Formula	Case	Functional	Remark	Result
decomposition of surface-bound N<sub>2</sub> to 2 surface-bound nitrogen atoms on Mo(110) already carrying 10.7 F per nm²	slab area 1.12 × 10⁻¹⁴ cm² per cell	optB88-vdW//rev-vdW-DF2	the same calculation in rev-vdW-DF2 missed its lab check on clean surfaces' barriers; the layer has a lower arrangement that the search missed; the layer rearranges into a higher form than its reference, and a lower one may exist	energy of the transition state less that on the clean surface, both relative to the gas 0.81 eV
monolayer of InSe atop a polar Ga<sub>2</sub>Te<sub>3</sub> monolayer isostructural with α-In<sub>2</sub>Se<sub>3</sub>	cells: 1×1 on 1×1, polar layer: strained to match, dipole toward InSe, fourfold side at the interface	rev-vdW-DF2 with spin-orbit coupling	not checked against measurements; rough, as the gap is nearly or fully closed	valence band maximum relative to the vacuum above (at 0.09 of the way from Γ to M) -4.656 eV; share of the valence band maximum on layer 1 from the bottom 90 %; share of the valence band maximum on layer 2 from the bottom 10 %; conduction band minimum relative to the vacuum above (at 0.96 of the way from Γ to M) -4.700 eV; share of the conduction band minimum on layer 1 from the bottom 95 %; share of the conduction band minimum on layer 2 from the bottom 5 %
alpha-quartz SiO<sub>2</sub>	pair made of O-site F and Si-site As (FO–AsSi), charge -1, spin 1/2, about C1 symmetry, nucleus: O with 2 Si at 1.60 to 1.61 Å, 3.45 Å from the atom with the most spin	r²SCAN on HSE06 geometries	this charge is never the stable one	quadrupole coupling eQVzz/h of ¹⁷O -5.11 MHz; net spin on the atom (in its Voronoi cell) 0.019 electrons
a-InGaZnO (In:Ga:Zn = 2:1:2)	Zn atom (bonded to 4 O; 3.06 Å from the defect) at an O vacancy (charge 0; the missing O was bonded to 2 In and 2 Zn; nearest metals In at 2.0 Å, In at 2.2 Å, Zn at 2.6 Å, Zn at 3.1 Å and In at 3.7 Å)	r²SCAN	not checked against measurements; a learned potential made the glass; it may ionize in a larger cell; with the core hole its sign may differ	initial-state Zn 1s binding-energy shift (relative to its element's mean in the defect-free film) 0.06 eV; initial-state Zn 1s binding-energy shift (relative to the same atom without the defect) 0.20 eV
amorphous Al2O3 with 7.2 OH per nm²	reaction O-H* + Mo(NtBu)2(NMe2)2 → O-Mo(NtBu)2(NMe2)* + HNMe2 (Mo(NtBu)2(NMe2)2 = bis(tert-butylimido)bis(dimethylamido)molybdenum) at a full inhibitor layer of acetylacetone (enol) (bound by Hacac + OH* → C5H7O2* + H2O; 3.6 per nm²), less one molecule per cell,, 1.11 nm² cell	ωB97M-V//r²SCAN+rVV10	not checked against measurements; a lower path may exist; one patch of a glass that a learned potential made; the slab has a lower form	transition-state energy (relative to the separated reactants) 0.77 eV; shift of the transition-state energy by the inhibitor (inhibited less uninhibited surface, each at its best site) 2.02 eV
diamond cubic Si	substitutional Fe dopant (FeSi), charge 0, spin 2, about Cs symmetry, nucleus: Si with 4 Si at 2.35 to 2.36 Å, 5.94 Å from the atom with the most spin, mean of 2 alike	HSE06	-	net spin on the atom (in its Voronoi cell) 0.018 electrons; net s spin on the atom (in its PAW sphere) 0.002 electrons; net p spin on the atom (in its PAW sphere) 0.007 electrons; net d spin on the atom (in its PAW sphere) 0.001 electrons
amorphous HfO2 with 6.7 OH per nm²	reaction C4H10N* + H2O → BuNH2 + OH* at a full inhibitor layer of butylamine (bound by BuNH2 + OH* → C4H10N* + H2O; 4.2 per nm²), 1.19 nm² cell	ωB97M-V//r²SCAN+rVV10	r2SCAN+rVV10 missed its lab check on layers' densities and losses; a higher saddle may lie on the way; a lower path may exist; an unconfirmed saddle; one patch of a glass that a learned potential made	activation barrier (from the adsorbed state) 0.99 eV; transition-state energy (relative to the separated reactants) 0.26 eV
F_i in a-In-Ga-Zn-O (In:Ga:Zn = 3:2:1)	Q = -1, fluoride ion, CN = 3, r(Ga–F) = 1.93 Å, r(In–F) = 2.29/2.58 Å	r²SCAN	a learned potential made the glass	highest harmonic wavenumber of the defect's atoms, with the host held 422 cm-1; Bader charge of that F -0.80 e
two-atom system of uncharged Br and Lu in free space	b = 0 trajectory on the lowest electronic state found, as a function of relative translational energy	scalar-relativistic LDA	not checked against measurements	distance of closest approach (at 1000 eV) 0.672 Å; distance of closest approach (at 3000 eV) 0.4962 Å
the reaction MoBr4* → MoBr3* + Br* on Si-terminated tetragonal MoSi2(112)	-	r²SCAN+rVV10//rev-vdW-DF2	this method puts whole depositions too far uphill	reaction energy (each species adsorbed separately) -2.07 eV
a-In-Ga-O (cation ratio In:Ga = 2:1)	O atom (bonded to 3 In and 1 Ga; 2.16 Å from the defect) at interstitial H (charge -1; as H on metal; nearest metals In at 1.8 Å, In at 2.2 Å, Ga at 2.3 Å, In at 2.6 Å and Ga at 3.5 Å)	r²SCAN	not checked against measurements; a learned potential made the glass; usually not the lowest form at this charge; without the cell's charged background, about 0.2 eV higher per unit of positive charge; with the core hole its sign may differ	initial-state O 1s binding-energy shift (relative to its element's mean in the defect-free film) 0.36 eV; initial-state O 1s binding-energy shift (relative to the same atom without the defect) 0.02 eV
4H-SiC(0001), with one H on each top Si atom	reaction Si-H* + Hf(NMe2)4 → Si-Hf(NMe2)3* + HNMe2 (ligand exchange on a hydrogen-ended surface), slab model with a 0.98 nm² lateral cell	r²SCAN+rVV10	on the hexagonally stacked one of this polytype's two terraces	length of the new Hf-Si bond in the product 2.92 Å